{"compound": "HfFe6Ge6-type LuV6Sn6", "method": "PBEsol+SOC", "highest phonon energy [meV]": 39}
{"compound": "GdVO4", "space_group": "I41/a", "method": "r2SCAN meta-GGA", "isochoric specific heat at 298 K [J/(g K)]": 0.410}